DFT results

1. wurtzite ZnO, N(i) defect, charge +1, spin 1, about Cs symmetry, nucleus: Zn with 4 O at 1.92 to 2.13 Å, 2.85 Å from the atom with the most spin: HSE06 (remark: the isotropic part lacks core polarization) isotropic ⁶⁷Zn hyperfine coupling a 2.64 MHz, axial ⁶⁷Zn hyperfine coupling b (A∥ = a + 2b) 0.98 MHz
2. InGaZnO4 (P2/m, #10), Zn(Ga)–Sn(In), Ga and Zn ordered in rows, charge +1, spin 1/2, on the In site with 6 O at a mean 2.19 Å, about Cs symmetry, nucleus: Zn with 5 O at 1.96 to 2.19 Å, 2.07 Å from the atom with the most spin, mean of 2 alike: PBEsol on HSE06 geometries (remark: not a gapped ground state in this method; the isotropic part lacks core polarization) isotropic ⁶⁷Zn hyperfine coupling a -12.5 MHz, axial ⁶⁷Zn hyperfine coupling b (A∥ = a + 2b) -1.72 MHz